{"compound": "CuZnO2", "space_group": "R-3m", "system": "at 12 GPa", "method": "PBE+D4", "remark": "doubtful: it includes the strain energy of another functional's geometry", "relative enthalpy ΔH vs. the Cm polymorph [meV/atom]": -99.41}